Simulation summary

Si(111), with one H on each top Si atom, after adsorbing 2.6 HF per nm², removal of one surface atom as SiF2(g), 1.15 nm² cell
functional: RPBE//r²SCAN+rVV10
remark: not checked against measurements; a rebuilt layer, which a real surface needn't reach; an upper bound
removal energy (at the easiest site found, with any ligands taken from the surface): 1.52 eV